DFT results

Boltzmann equation in r2SCAN run on monoclinic CaAl₂O₄ [P2₁/c], temperature: 300 finished: mean relative spectral width of the phonon modes at 300 K from Boltzmann transport theory at the r²SCAN level = 2.08 %, coherence fraction κ_C/(κ_P + κ_C) at 300 K from r2SCAN BTE calculations = 31.61 %
r²SCAN run on tetragonal ScRuSn [I4/mmm] finished: magnetization M = 0.00 μB/atom
r²SCAN run on tetragonal Ag₂BeSnS₄ [I4̄2m] finished: computed minimum direct band gap = 0.79 eV
r²SCAN run on orthorhombic ScMg₂Ni [Cmcm] finished: minimum over directions of the r2SCAN phonon-limited resistivity ρ at 300 K = 22.20 μΩ-cm, r2SCAN electrical resistivity anisotropy ratio (max/min) = 1.33, phonon-limited electrical resistivity at 77 K from the Ziman formula = 4.41 μΩ-cm, phonon-limited temperature coefficient of resistivity α (r2SCAN, 300 K) = 0.358 % per K, Drude relaxation time at 300 K (r2SCAN) = 10.2 fs, Drude plasma frequency calculated with r2SCAN = 4.35 eV